Calculated properties

| Formula | Space group | Case | Functional | Remark | Result |
|---|---|---|---|---|---|
| tetragonal Ir2TiYZr | I-4m2 | - | PET-OMAD-S (machine-learned potential) | without LO-TO splitting | top zone-centre optical mode 277 1/cm |
| C2H6Hg2O6S2 | C2/c | at 4.5 GPa | r2SCAN+D3(BJ) | - | electron effective mass 0.68 m_e |
| RTP (O5PRbTi) | - | pressure: 10 GPa | HSE06 | doubtful | electron effective mass 1.97 m_e |
| tetragonal OsPt3Si4Y2 | P-4m2 | - | r2SCAN | - | C33 267.6 GPa; C44 79.36 GPa; ν_H 0.307; longitudinal acoustic velocity (polycrystalline average) 5.230 km s⁻¹; polycrystalline transverse sound velocity 2.761 km s⁻¹; Θ_D (elastic) 358.1 K |